Simulation summary

Calculations on ZnFe2(PO4)2 in C2/c, No. 15 with HSE06 yield a magnitude of the largest Fe magnetic moment within atomic spheres of 3.44 Bohr magnetons.
Calculations on B4C (tetraboron carbide) in P1, No. 1 with HSE06 yield a magnitude of the largest C magnetic moment within atomic spheres of 0.15 Bohr magnetons.
With HSE06, we obtain for NiMn2O6 in P-31m, No. 162 a magnitude of the largest Mn magnetic moment within atomic spheres of 2.67 Bohr magnetons.
With HSE06, we obtain for CaAg(SO4)2 in P-1, No. 2 a magnitude of the largest Ag magnetic moment within atomic spheres of 0.53 Bohr magnetons.
Calculations on CuZn2(AsO4)2 in P-1 with HSE06 yield a magnitude of the largest Cu magnetic moment within atomic spheres of 0.76 Bohr magnetons.
Calculations on IrOF2 in Pca21, No. 29 with HSE06 yield a magnitude of the largest Ir magnetic moment within atomic spheres of 0.44 Bohr magnetons and a magnitude of the largest O magnetic moment within atomic spheres of 0.21 Bohr magnetons.
Calculations on RbUCl5 in C2/c, No. 15 with HSE06 yield a magnitude of the largest U magnetic moment within atomic spheres of 1.86 Bohr magnetons.
With HSE06, we obtain for Fr3CeF6 in C2/m, No. 12 a magnitude of the largest Ce magnetic moment within atomic spheres of 0.93 Bohr magnetons.